When In2Ga8As5Sb5 (Cm) (+1% biaxial strain in the (001) plane) is calculated with DFT (PBEsol), the mean in-plane stress σ_∥ (positive = tensile) is 0.869 GPa.
We ran DFT (r2SCAN) on Ba2LaCu3O7 (Pmmm) (-1.5% biaxial strain in the (001) plane) and found that its mean in-plane stress σ_∥ (positive = tensile) is -4.451 GPa.
When Sn2AuSb2 (Aea2) (+2% biaxial strain in the (001) plane) is calculated with DFT (PBEsol), the mean in-plane stress σ_∥ (positive = tensile) is 1.574 GPa.
When AlFeLa2O6 (R-3) (-3% biaxial strain in the (0001) plane) is calculated with DFT (PBEsol), the mean in-plane stress σ_∥ (positive = tensile) is -11.74 GPa.
We ran DFT (PBE) on GeSi2N4 (Pm) (-1.6% biaxial strain in the (100) plane) and found that its mean in-plane stress σ_∥ (positive = tensile) is -6.675 GPa.
When ZnSiO3 (Ibam) (+3% biaxial strain in the (001) plane) is calculated with MACE-MPA-0+D3(BJ) (machine-learned potential) (remark: doubtful: it relaxed to a cell whose proportions differ from the given one's by over 8%), the mean in-plane stress σ_∥ (positive = tensile) is 2.158 GPa.
When CuYOS (Pmm2) (+0.8% biaxial strain in the (001) plane) is calculated with DFT (PBEsol) (remark: doubtful), the mean in-plane stress σ_∥ (positive = tensile) is 1.498 GPa.
When AuAg3I4 (P3m1) (-0.5% biaxial strain in the (0001) plane) is calculated with GFN1-xTB (tight binding) (remark: doubtful: it relaxed to a cell whose proportions differ from the given one's by over 8%), the mean in-plane stress σ_∥ (positive = tensile) is -0.898 GPa.
We ran DFT (PBE) on TlTe (I4/mcm) (+2% biaxial strain in the (100) plane, other dimensions held) and found that its mean in-plane stress σ_∥ (positive = tensile) is 1.113 GPa.
We ran DFT (PBE) on ZnCNi3 (Pm-3m) (+3% biaxial strain in the (001) plane, other dimensions held) (remark: doubtful) and found that its mean in-plane stress σ_∥ (positive = tensile) is 11.70 GPa.
We ran DFT (PBE) on Sn2GeSi3N8 (Pm) (-3% biaxial strain in the (010) plane, other dimensions held) and found that its mean in-plane stress σ_∥ (positive = tensile) is -10.93 GPa.
When Sn4Cu (Ccce) (+1.5% biaxial strain in the (010) plane) is calculated with DFT (r2SCAN), the mean in-plane stress σ_∥ (positive = tensile) is 1.858 GPa.
We ran DFT (r2SCAN) on Al2GaIn3Sb6 (P-4m2) (+2% biaxial strain in the (001) plane) and found that its mean in-plane stress σ_∥ (positive = tensile) is 1.401 GPa.
When HfSiSe (P4/nmm) (-1% biaxial strain in the (001) plane) is calculated with DFT (r2SCAN), the mean in-plane stress σ_∥ (positive = tensile) is 2.135 GPa.
When GePbCSn (P-4m2) (-0.8% biaxial strain in the (001) plane) is calculated with DFT (PBE), the mean in-plane stress σ_∥ (positive = tensile) is -0.572 GPa.
We ran DFT-LDA on SnTiBa2O6 (P4/mmm) (-3% biaxial strain in the (110) plane) and found that its mean in-plane stress σ_∥ (positive = tensile) is -12.65 GPa.
We ran DFT-LDA on Ag2SiTeO6 (R3) (+3.6% biaxial strain in the (0001) plane, other dimensions held) and found that its mean in-plane stress σ_∥ (positive = tensile) is 11.92 GPa.
We ran DFT-LDA on Ti2SrBaO6 (Fm-3m) (+3% biaxial strain in the (001) plane) and found that its mean in-plane stress σ_∥ (positive = tensile) is 10.33 GPa.
When hexagonal ZnS (-2.4% biaxial strain in the (11-20) plane) is calculated with revPBE (remark: doubtful), the mean in-plane stress σ_∥ (positive = tensile) is -2.908 GPa.
When Ge3Si2 (R3m) (+3% biaxial strain in the (100) plane) is calculated with DFT (PBEsol), the mean in-plane stress σ_∥ (positive = tensile) is 4.619 GPa.
We ran DFT (PBE) on Ge2Sb2Te5 (Cm) (+2% biaxial strain in the (001) plane) and found that its mean in-plane stress σ_∥ (positive = tensile) is 1.444 GPa.
We ran DFT (PBE) on Al3NSb2 (P3m1) (-3.6% biaxial strain in the (0001) plane, other dimensions held) and found that its mean in-plane stress σ_∥ (positive = tensile) is -4.098 GPa.
When β-Si3N4 (+2% biaxial strain in the (0001) plane) is calculated with DFT (PBE), the mean in-plane stress σ_∥ (positive = tensile) is 10.35 GPa.
When V2STe2 (P3m1) (-3.6% biaxial strain in the (0001) plane) is calculated with DFT (PBE), the mean in-plane stress σ_∥ (positive = tensile) is -8.735 GPa.
We ran DFT (PBE) on cubic GeTe (Fm-3m) (-3% biaxial strain in the (001) plane) and found that its mean in-plane stress σ_∥ (positive = tensile) is -5.115 GPa.
We ran DFT (PBEsol) on ordered Ge0.5Si0.5C (P3m1) (+3.6% biaxial strain in the (11-20) plane) and found that its mean in-plane stress σ_∥ (positive = tensile) is 16.29 GPa.
We ran SevenNet-0 (machine-learned potential) on Sn3Si4C5Ge2 (Cm) (-1.6% biaxial strain in the (001) plane) and found that its mean in-plane stress σ_∥ (positive = tensile) is -2.503 GPa.
We ran DFT (PBEsol) on 6H-SiC (+2.4% biaxial strain in the (11-20) plane) and found that its mean in-plane stress σ_∥ (positive = tensile) is 12.32 GPa.
When ordered Ge0.9375Si0.0625 (P3m1) (+2.4% biaxial strain in the (0001) plane, other dimensions held) is calculated with DFT (PBE), the mean in-plane stress σ_∥ (positive = tensile) is 3.356 GPa.
When AlInNSb (Cm) (-2% biaxial strain in the (010) plane) is calculated with DFT (PBEsol), the mean in-plane stress σ_∥ (positive = tensile) is -1.848 GPa.
We ran DFT (PBEsol) on GaIn2Sb3 (P3m1) (+3% biaxial strain in the (0001) plane) and found that its mean in-plane stress σ_∥ (positive = tensile) is 2.471 GPa.
We ran DFT (PBEsol) on Sn2GeTe3 (P-3m1) (+1% biaxial strain in the (0001) plane) and found that its mean in-plane stress σ_∥ (positive = tensile) is 0.479 GPa.